{"compound": "bare Pt(111)", "system": "surface Pt atom (bonded to 9 Pt, and to In of the adsorbate; level with the adsorbate-free surface's top heavy atom; one of 3 alike) beside the adsorbed product of the step InMe3 → InMe2* + Me*, coverage 0.94 per nm²", "method": "r2SCAN ΔSCF on r2SCAN+rVV10 geometries", "remark": "its lab check passed, but had no case like this; the program warned about the relaxation's electronic state; the product may have lower forms", "Pt 4f7/2 core-level binding energy relative to EF (calibrated against one experimental peak) [eV]": 70.87, "ΔBE(Pt 4f7/2) vs. the substrate peak [eV]": -0.19, "Pt 4f7/2 initial-state shift vs. the substrate line [eV]": -0.38, "Pt 4f7/2 final-state shift vs. the substrate line [eV]": 0.19}